DFT-r2SCAN run on AlBi₂ScO₆ in R3 (remark: doubtful) finished: hole mass (harmonic mean over directions) = 1.075 m_e
DFT-PBEsol run on Nb₄Li₂O₁₁ in C2/m (remark: doubtful) finished: hole mass (harmonic mean over directions) = 2.429 m_e
DFT (LDA) run on Zr₃Si₃N₈ in R3, -4.5% isotropic strain within the (0001) plane finished: hole mass (harmonic mean over directions) = 1.844 m_e
DFT-r2SCAN run on TiSiO₄ in F4̄3m, pressure: 4 GPa (remark: doubtful) finished: hole mass (harmonic mean over directions) = 1.645 m_e